Compound, Case, Method, Remark, Result
sulfur impurity at the CSL Σ5 (310)[001] symmetric tilt boundary in fcc copper, "X_Cu substitutional at the GB, distance to GB plane 1.6 Å, one X atom per 0.81 nm²", DFT-r2SCAN, this method missed its lab check, "solute binding energy relative to a substitutional site in bulk Cu, negative if bound -0.43 eV"
Al segregated to the coincidence interface between Cu(001) and TiN(001), "interfacial solute density of one atom per 0.83 nm², 13:9 surface cells in coincidence at 33.7°, TiN side strained by 1.5% and 1.5%", RPBE, "not checked against measurements; an idealized interface, with no sites tried inside the TiN", energy change on moving the solute from a substitutional site in bulk Cu to the most stable segregation site -0.13 eV
Al at the coincidence interface of Cu(111) with Si-terminated 3C-SiC(111), "substituting on the most open Cu site, one solute atom per 0.72 nm², matched at 13:9 surface cells, rotated by 13.9°, SiC strained by -1.4% and -1.4%", DFT-r2SCAN, "not checked against measurements; an idealized interface, with no sites tried inside the SiC", "solute binding energy relative to a substitutional site in bulk Cu, negative if bound 0.18 eV"
P solute at the Cu(111)∥bcc-Ta(110) CSL interface, "interfacial solute density of one atom per 0.78 nm², 14:10 surface cells in coincidence at 10.2°, tantalum layer strained by 3.1% and -2.7%", DFT-r2SCAN, "not checked against measurements; an idealized interface, with no sites tried inside the Ta", energy change on moving the solute from a substitutional site in bulk Cu to the most stable segregation site -0.80 eV
tin at the coincidence-lattice interface of copper (111) with the aluminum-terminated (0001) face of α-phase Al2O3, "on the most strongly compressed Cu site, 0.72 nm²/solute, 13:4 matched surface cells, rotated 13.9°, Al2O3 strained by -4.2%/-4.2%", DFT-r2SCAN, "not checked against measurements; an idealized interface, with no sites tried inside the Al2O3; the cell's two interfaces act on each other across the thin layer", "solute binding energy relative to a substitutional site in bulk Cu, negative if bound 0.01 eV"
Sb at the Cu(111)/β-Si3N4(0001) coincidence interface, "interfacial solute density of one atom per 0.50 nm², 9:1 surface cells in coincidence at 0°, Si3N4 side strained by -0.3% and -0.3%", RPBE, "not checked against measurements; an idealized interface, with no sites tried inside the Si3N4", energy change on moving the solute from a substitutional site in bulk Cu to the most stable segregation site -0.59 eV
Sn at the coincidence interface of Cu(111) with Ta-terminated WC-type TaN(0001), "substituting for Cu 1.1 Å from the interface plane, one solute atom per 0.66 nm², matched at 4:3 surface cells, rotated by 30°, TaN strained by -0.6% and -0.6%", DFT-r2SCAN, "not checked against measurements; an idealized interface, with no sites tried inside the TaN", "solute binding energy relative to a substitutional site in bulk Cu, negative if bound -0.10 eV"
"interfacial F in the Cu(111)/SiO2(0001) coincidence interface (crystalline SiO2, α-quartz structure, O-terminated)", "interfacial solute density of one atom per 0.66 nm², 4:1 surface cells in coincidence at 0°, SiO2 side strained by 2.8% and 2.8%", DFT-r2SCAN, "not checked against measurements; an idealized interface, with no sites tried inside the SiO2", energy change on moving the solute from a substitutional site in bulk Cu to the most stable segregation site -2.06 eV
aluminum segregated at the Cu(111)∥Mo(110) coincidence interface, "interfacial solute density of one atom per 1.11 nm², 10:8 surface cells in coincidence at 5.3°, molybdenum layer strained by 0.3% and -1.7%", DFT-r2SCAN, "not checked against measurements; an idealized interface, with no sites tried inside the Mo", energy change on moving the solute from a substitutional site in bulk Cu to the most stable segregation site -0.23 eV
tin segregated at the Cu(111)∥Ti(0001) coincidence interface, "substituting on the most compressed Cu site, one solute atom per 0.66 nm², matched at 4:3 surface cells, rotated by 30°, Ti strained by -0.6% and -0.6%", DFT-r2SCAN, "not checked against measurements; an idealized interface, with no sites tried inside the Ti", "solute binding energy relative to a substitutional site in bulk Cu, negative if bound -0.09 eV"
silicon at the coincidence interface joining the (111) face of copper to the tantalum-terminated (0001) face of trigonal Ta2N, "substituting for Cu 1.0 Å from the interface plane, one solute atom per 0.72 nm², matched at 13:9 surface cells, rotated by 13.9°, Ta2N strained by -1.2% and -1.2%", DFT-r2SCAN, "not checked against measurements; an idealized interface, with no sites tried inside the Ta2N", "solute binding energy relative to a substitutional site in bulk Cu, negative if bound -0.39 eV"
Al at the coincidence interface of Cu(111) with N-terminated wurtzite AlN(000-1), "substituting for Cu 0.8 Å from the interface plane, one solute atom per 0.72 nm², matched at 13:9 surface cells, rotated by 13.9°, AlN strained by -2.2% and -2.2%", DFT-r2SCAN, "not checked against measurements; an idealized interface, with no sites tried inside the AlN", "solute binding energy relative to a substitutional site in bulk Cu, negative if bound -0.94 eV"